Calculations on a missing Y atom next to an In-for-Y substitution in C-type Y2O3 (at the lowest point of the migration energy curve) with r²SCAN (remark: a rival form or path lies close; not checked against measurements) yield a lowest principal value of the elastic dipole tensor for q = -3, EF = E_VBM (positive = expansive) of 4.4 eV, an intermediate principal double-force moment of the defect (elastic dipole, positive = expansive), charge -3, Fermi level at the top of the valence band of 6.1 eV and an elastic dipole tensor, max. principal value (q = -3, EF at VBM, > 0 for expansion) of 15.6 eV.
Calculations on the recoil ejection of H from the surface of pristine Ge(100) in the p(2×2) buckled-dimer reconstruction after an uptake of 3.1 HCl nm⁻² (one trajectory with 3.32 eV imparted along the outward normal to H lying 0.52 Å below the uppermost atom and held to the surface by 1 H-Ge bond, 1.28 nm² surface cell at 0 K) with r2SCAN molecular dynamics yield a restoring force on H at 2.27 fs of 2.78 eV/Å, a restoring force on H at 5.33 fs of 1.69 eV/Å, a restoring force on H at 9.97 fs of 0.67 eV/Å and a restoring force on H at 16.59 fs of 0.25 eV/Å.
With DD-PBE0 on HSE06 geometries, we obtain for a Cd-for-Ga substitution next to a Cd-for-Ga substitution in GaP (charge -1, spin 1/2, about C2v symmetry, nucleus: P with 4 Ga at 2.35 to 2.36 Å, 6.61 Å from the atom with the most spin, mean of 4 alike) a local spin population from Voronoi analysis of 0.014 electrons.
With HSE, we obtain for interstitial Ag in InAlP2 [P-4m2] (remark: a lower state may be missing; less sure for a partly filled d or f shell; a charge may not be stable; this method missed its lab check) a (+1/-1) defect level above the top of the valence band of 2.17 eV and a (+1/-1) defect level below the bottom of the conduction band of 0.10 eV.
Calculations on the reaction SiH2I2* → SiH2I* + I* on Si-terminated tetragonal MoSi2(112) precovered with 14.5 F per nm² (1.24 nm² cell) with optB88-vdW//rev-vdW-DF2 (remark: not checked against measurements; the surface itself rearranges; an adsorbed state may be short-lived; the layer rearranges into a higher form than its reference, and a lower one may exist; the layer has a lower arrangement that the search missed; may include a further rebuilding of the surface) yield a ΔE_rxn (species adsorbed separately) of 0.20 eV.
Calculations on an O atom (bonded to 3 Ga; 2.77 Å from the defect) (the higher in coupling of 2 such) at interstitial H (charge -1; as H on metal; nearest metals Ga at 1.6 Å, Ga at 2.5 Å, Ga at 3.0 Å, Ga at 3.2 Å and Ga at 3.3 Å) in amorphous form of Ga2O3 with HSE06 on r2SCAN geometries (remark: such values missed their lab check; a learned potential made the glass; usually not the lowest form at this charge; includes a lasting rearrangement of the glass) yield a nuclear quadrupole coupling constant C_Q of ¹⁷O of 6.66 MHz.
Calculations on the transition state for the gas-phase abstraction reaction CoH(PF3)4 + H → Co(PF3)4 + H2 (S = 1/2 pathway) with ωB97X-D3(BJ) yield a d(Co–H) of the breaking bond of 1.49 Å, a Co-H Mayer bond order (breaking bond) of 0.65, a forming H-H bond distance of 1.45 Å and a Mayer bond-order index for the developing H-H bond of 0.19.
Calculations on the gas-phase dissociation Ti(OMe)4(NHMe2)⁺ (in loosely held pieces) → Ti(OMe)3(NHMe2) + OCH3⁺ (rearranged) with ωB97M-V//ωB97X-D3(BJ) (remark: not checked against measurements; DFT may falsely share the charge between the ion's pieces) yield a dissociation energy at 0 K of 3.33 eV.
With PBEsol ΔSCF on r2SCAN geometries, we obtain for Be on Al's site next to a vacancy of As in zinc-blende AlAs [F-43m] (charge 0, atom: As with 1 Be at 2.22 Å and 3 Al at 2.45 to 2.46 Å, 2.2 Å from the defect) (remark: such values missed their lab check; one k-point can split like atoms by about 0.3 eV) an As 3d XPS chemical shift relative to the defect-free host of -0.12 eV.
Calculations on Ag at the Σ5 (001) twist grain boundary in fcc Ir (one solute atom per 0.74 nm²) with RPBE (remark: only its sign in r2SCAN was checked against measurements) yield a Rice-Wang strengthening energy per solute atom (positive = strengthening, negative = embrittling), solute in its most stable site on either fracture surface of -1.20 eV.
With r2SCAN+rVV10, we obtain for the band of the symmetric C-H stretch of CH3 bonded to Si (3 modes per cell) at the reacting site before the step O-SiMe3* + ZnEt2 → O-ZnEt* + SiMe3Et (earlier: SiMe3(NMe2) binds at O-H and loses NMe2 as HNMe2) on hydroxylated α-Al2O3(0001) surface with 15.3 bridging OH groups per nm² (1.4 nm² supercell) (remark: such values missed their lab check in r2SCAN+rVV10) a min. harmonic freq. in the band of 2993 cm-1 and a position of the band's highest-lying mode in the harmonic approximation of 3003 cm-1.
Calculations on the reaction Ru(C6H6)(chd)* → Ru(cyclo[CCHCHCHCHCH])(chd)* + H* on Ru(10-15) precovered with 5.9 NH per nm² (1.69 nm² cell, chd: 1,3-cyclohexadiene) with rev-vdW-DF2 (remark: this method missed its lab check on clean surfaces' barriers; the layer rearranges into a higher form than its reference, and a lower one may exist; the search may have missed a lower arrangement of the layer) yield an activation barrier relative to the adsorbed reactant of 0.61 eV, a TS energy vs. gas-phase reactant of -1.47 eV and a ΔΔE_TS (covered − clean, each vs. gas phase) of 2.37 eV.
With DD-RSH-CAM, we obtain for a Sc-for-Zr substitution in HfZrO4 [P-1, triclinic] (chemically ordered alloy) (remark: this charge state isn't settled) a nearest-neighbour Sc–O distance, charge state +3 of 2.03 Å and a Sc displacement from the ideal lattice site, charge state +3 of 0.35 Å.
Calculations on CH2N adsorbed on the Ru/Si-terminated (110) facet of RuSi with CsCl-type structure at an Si precoverage of 14.4 per nm² (0.97 nm² surface supercell) with RPBE//rev-vdW-DF2 (remark: the same calculation in rev-vdW-DF2 missed its lab check on clean surfaces) yield a formation energy taking CH4(g), NH3(g) and H2(g) as reference states of 1.46 eV and a change in adsorbate binding energy from the clean surface (positive = weakened, negative = strengthened) of -0.50 eV.
With LC-ωPBE-D3(BJ)/SMD//B3LYP-D4, we obtain for the aqueous cleavage of the Si-N bond of Si(NH2)2(OH)-NHSiH3 (a cluster model of silicon nitride) by OH⁻ (6 further explicit waters, etchant at 1 mol/L, associative path) (remark: this method missed its lab check; in ωB97M-V/SMD it lies below a neighboring minimum, so is no barrier from that side) a relative Gibbs energy of the third transition state (hydrogen transfer, 25 °C, separated reactants = 0) of -2.7 kJ mol⁻¹.
With HSE06 ΔSCF on r2SCAN+rVV10 geometries, we obtain for an N atom (bonded to 2 C and Hf, and to Hf of the surface) of intact adsorbed Hf(NMe2)4 on hydroxylated monoclinic (-111) HfO2 with surface densities of 2.3 × 10¹⁴ cm⁻² terminal OH, 2.3 × 10¹⁴ cm⁻² bridging OH and 2.3 × 10¹⁴ cm⁻² H2O (areal coverage of 0.76 per square nanometer) (remark: its lab check passed, but had no case like this; at best metastable, as a reacted form is lower; a bond of the surface opens) a N 1s binding energy (referenced to the vacuum level of the adsorbate-free surface, calibrated to one measured line) of 403.04 eV.